Calculated properties

formula; space group; system; functional; calculated band gap [eV]
Cr1 Fe1 Si2 Y1(100) slab; No. 119; film thickness 5.8 Å; TASK; 0.00
Ag5 Mg4 Sn1(110) slab; No. 123; film thickness 9.6 Å; DFT-HSE06; 0.00
C3 Hf1 Nb1 W1; No. 156; -; DFT-HSE06; 0.00
MnRh6Al5; Cmmm; (010) surface, 12.6 Å film; PBEsol+DMFT; 0.00
Hg1 S1 Se1 Te2 Zn3; No. 42; -; DFT-HSE06; 1.27
Pt2 S1 Se5 Ta1; No. 8; nanosheet, thickness of 2 layers; HSE06+D3(BJ); 0.00
Ca3 In4 Ni4; -; film, in (001) orientation,, ≈8-Å-thick layer with the outermost In substituted by Tl, indices in the ordered crystal's lattice basis; DFT-HSE06; 0.00
Cd2 Hg1 S1 Se2(100) slab; No. 119; film thickness 6.4 Å; DFT-PBEsol; 1.11